vapor-phase ligand metathesis of Si(OCH3)4 with GeH4 giving SiH(OCH3)3 and GeH3OCH3; PW6B95-D3(BJ)//ωB97X-D3(BJ) (remark: not checked against measurements); reaction enthalpy at 298 K 100.0 kJ/mol
gaseous Ni(OH)(dmap), name: (1-dimethylamino-2-propoxo)(hydroxo)nickel; ωB97X-D3(BJ); zero-point energy 5.109 eV